First-principles data

- Co₃(BO₃)₂ kotoite: r2SCAN+U (remark: the magnetic order is undecided) largest atomic magnetic moment 2.62 Bohr magnetons, saturation magnetization 0.33 T, energy gain of the FM state over the most stable alternative spin configuration -8 meV per magnetic atom
- NiPdPt (P63mc): DFT-PBE largest atomic magnetic moment 0.95 Bohr magnetons, saturation magnetization 0.42 T, absolute value of the spin polarization at E_F 78 %, energy gain of the FM state over the most stable alternative spin configuration 23 meV per magnetic atom
- MgCoO₂ (R3̄m, rhombohedral): r2SCAN+U largest atomic magnetic moment 2.62 Bohr magnetons, saturation magnetization 0.00 T, energy gain of the FM state over the most stable alternative spin configuration -2 meV per magnetic atom
- KCo₂O₄ (P2₁/m, monoclinic): r2SCAN+rVV10 (remark: the magnetic order is undecided) largest atomic magnetic moment 0.41 Bohr magnetons, saturation magnetization 0.14 T, energy gain of the FM state over the most stable alternative spin configuration 0.0 meV per magnetic atom
- Fe₃B₂ (Immm, orthorhombic): DFT (r2SCAN) largest atomic magnetic moment 2.47 Bohr magnetons, saturation magnetization 1.80 T, absolute value of the spin polarization at E_F 40 %, energy gain of the FM state over the most stable alternative spin configuration 54 meV per magnetic atom
- GdPtGe (P-6m2): DFT (r2SCAN) (remark: the magnetic order is undecided) largest atomic magnetic moment 7.07 Bohr magnetons, saturation magnetization 1.38 T, absolute value of the spin polarization at E_F 24 %, energy gain of the FM state over the most stable alternative spin configuration 0.0 meV per magnetic atom
- Ca₂VO₄ (I4₁/acd, tetragonal): r2SCAN+U (remark: the magnetic order is undecided) largest atomic magnetic moment 0.76 Bohr magnetons, saturation magnetization 0.00 T, energy gain of the FM state over the most stable alternative spin configuration -0.6 meV per magnetic atom
- MgCm2TiO6 (R-3): DFT (r2SCAN) largest atomic magnetic moment 6.37 Bohr magnetons, saturation magnetization 0.00 T, energy gain of the FM state over the most stable alternative spin configuration -13 meV per magnetic atom
- CrNiRh (Cmcm, orthorhombic): DFT (r2SCAN) largest atomic magnetic moment 2.67 Bohr magnetons, saturation magnetization 0.00 T, absolute value of the spin polarization at E_F 0.0 %, energy gain of the FM state over the most stable alternative spin configuration -155 meV per magnetic atom
- KAg2F6 (P4/m): DFT (r2SCAN) largest atomic magnetic moment 0.23 Bohr magnetons, saturation magnetization 0.00 T, absolute value of the spin polarization at E_F 12 %
- GdAgSi (P6̄m2, hexagonal): DFT (r2SCAN) largest atomic magnetic moment 7.18 Bohr magnetons, saturation magnetization 1.37 T, absolute value of the spin polarization at E_F 5 %, energy gain of the FM state over the most stable alternative spin configuration 21 meV per magnetic atom
- MgTiNb₂S₆ (Cm, monoclinic): DFT (r2SCAN) largest atomic magnetic moment 0.27 Bohr magnetons, saturation magnetization 0.00 T, absolute value of the spin polarization at E_F 0.0 %, energy gain of the FM state over the most stable alternative spin configuration -7 meV per magnetic atom